When Ag2Pb2BrCl5 (Cm) is calculated with HSEsol, the CBM effective mass is 0.74 m_0. We ran HSE on Y5Ga (P4/mmm) and found that its theoretical Eg is 0.0 eV. We ran HSE on MgAl2TiO6 (R3) (-2.4% uniaxial deformation along [0001]) and found that its lattice constant a is 4.933 Å, its c-axis lattice parameter is 12.93 Å, its theoretical density is 4.061 g/cm^3, its average nearest-neighbor distance ⟨dNN⟩ is 1.880 Å, its smallest first-neighbour distance of titanium is 1.894 Å and its first-shell Ti bond distance (max.) is 2.024 Å. When CaB2SiO6 (R-3) ((11-20) biaxial strain, ε = +1%) is calculated with r²SCAN, the V/N is 10 A^3/atom. We ran GGA-PBEsol on Nb6CN2 (P312) (remark: without LO-TO splitting) and found that its highest phonon wavenumber at q = 0 (without LO–TO splitting) is 668 1/cm. We ran GLLB-SC on sphalerite (zinc sulfide) (+2% (110) biaxial strain, out-of-plane dimension fixed) and found that its theoretical Eg is 3.3 eV. As measured, unstrained ZnS (sphalerite, F-43m) has a band gap of 3.7 eV (0 K). When CaHg3F8 (Pm-3m) is calculated with GGA-PBEsol, the average high-frequency dielectric constant is 3.328, the long-wavelength refractive index n∞ averaged over polarisation directions is 1.824 and the birefringence Δn (ne − no) is 0.000. When CuBS2 (I-42d) is calculated with r²SCAN, the V/N is 14 A^3/atom. When Ca2Pd2CoNiP4 (C222) is calculated with optB88-vdW, the E_form is -0.8 eV/atom. We ran HSE on BeCu2Cl4 (I-42m) (at 8 GPa) and found that its lattice constant a is 4.973 Å, its theoretical density is 3.800 g/cm^3, its average nearest-neighbor distance ⟨dNN⟩ is 2.065 Å, its smallest first-neighbour distance of chlorine is 1.989 Å, its first-shell Cl bond distance (max.) is 2.257 Å and its (V − V0)/V0 is -17.84 %. We ran HSE on MgHgSe2 (P-4m2) ((001) biaxial strain, ε = +3.6%) (remark: without LO-TO splitting) and found that its highest phonon wavenumber at q = 0 (without LO–TO splitting) is 269 1/cm. We ran GGA-PBEsol on RbBa2TaO5 (Immm) (remark: doubtful: two programs disagree under PBEsol) and found that its static dielectric constant κ is 32. We ran HSE on RbNaCdSe2 (I-4m2) (in the RbNaCdS2 lattice) and found that its theoretical minimum direct band gap is 2.109 eV. We ran r²SCAN on Cd3S2Se (R3m) (remark: doubtful) and found that its average high-frequency dielectric constant is 5.779 and its long-wavelength refractive index n∞ averaged over polarisation directions is 2.404. When Hf2ZnN (P6_3/mmc) is calculated with SOGGA, the DOS within ~0.2 eV of EF is 0.385 states/eV per atom. We ran AM05 on SrCaAu2Ga2 (P-3m1) (-0.75% uniaxial strain along [1-100]) and found that its theoretical Eg is 0.0 eV. When YFe2Si2 (I4/mmm) is calculated with PET-OMAD-S (machine-learned potential), the shear modulus (VRH average) is 77.13 GPa, the Young's modulus (Voigt–Reuss–Hill average) is 195.9 GPa, the elastic stiffness coefficient c11 is 244.2 GPa, the elastic stiffness coefficient c12 is 82.90 GPa, the elastic stiffness coefficient c13 is 107.3 GPa and the elastic stiffness coefficient c33 is 197.1 GPa. When Cd6ZnSe3Te4 (R3m) is calculated with r²SCAN, the E_form is -0.6 eV/atom. We ran MACE-MPA-0 (machine-learned potential) on Y6AlGaCN (F-43m) and found that its V/N is 22 A^3/atom. We ran M06-SX on Al4PAsSb2 (I-4) and found that its theoretical minimum direct band gap is 1.804 eV. When Zr6PdSb (Pm-3) (in the Ti6PdSb lattice) is calculated with r²SCAN, the electron-phonon coupling parameter is 0.331 and the mean free path of electrons at 300 K is 5.819 nm. We ran r²SCAN on Fe2Co3Si (P-3m1) and found that its theoretical density is 7.848 g/cm^3, its average nearest-neighbor distance ⟨dNN⟩ is 2.428 Å, its lattice constant a is 3.978 Å, its c-axis lattice parameter is 4.889 Å and its average of the 8 shortest interatomic distances from the Si site is 2.438 Å. We ran rMS-RPBEl on CuAu2Zn (P4/mmm) and found that its DOS within ~0.2 eV of EF is 0.304 states/eV per atom. When TaVGa (Imma) is calculated with HSE12s (remark: without LO-TO splitting), the highest phonon wavenumber at q = 0 (without LO–TO splitting) is 410 1/cm. We ran r²SCAN+SOC on ZrRhPtIn (I-4m2) and found that its E_form is -0.9 eV/atom. When AuCuAl2Se4 (I-4) (+2.25% shear strain between [100] and [001]) is calculated with GGA-PBEsol (remark: without LO-TO splitting), the highest phonon wavenumber at q = 0 (without LO–TO splitting) is 360 1/cm. We ran GGA-PBEsol on TaRh2B4 (Immm) and found that its DOS within ~0.2 eV of EF is 0.218 states/eV per atom. We ran GAM on Ta3Mo5 (Cmmm) and found that its DOS within ~0.2 eV of EF is 0.536 states/eV per atom. We ran GGA-PBEsol on MgHgZnCdTe4 (Cm) (-3% (010) biaxial strain, out-of-plane dimension fixed) and found that its theoretical minimum direct band gap is 0.764 eV. We ran r²SCAN on LaPdCuZn (R3m) and found that its lowest zone-center optical phonon frequency (negative if imaginary) is 82.79 1/cm. When stannite-type Cu2HgSnSe4 (under +4.5% shear between [001] and [110]) is calculated with PET-MAD-S 1.6+D3(BJ) (machine-learned potential) (remark: without LO-TO splitting), the highest phonon wavenumber at q = 0 (without LO–TO splitting) is 227 1/cm. We ran GFN1-xTB (tight binding) on columbite titanium dioxide (under +5.4% shear between [001] and [100]) and found that its strain energy is 8.660 meV atom⁻¹ and its τ_shear is 5.617 GPa.